Simulation summary

* Cu3AgZn4 (space group I4/mmm): r2SCAN meta-GGA volume per atom 13 Å^3/atom
* Hf3ZrNb2Al2(001) surface (space group Pm): r2SCAN meta-GGA surface energy γ 1.9 J m-2
* AgScTe2 (space group P63mc), temperature: 900, bands: hse06, carriers: holes, doping: 19: perturbation theory (r2SCAN) clamped-ion permittivity ε∞ used for AMSET transport calculations 10.6
* Y6Al2CH (space group Fm-3m), (221) surface: r2SCAN meta-GGA surface energy γ 1.1 J m-2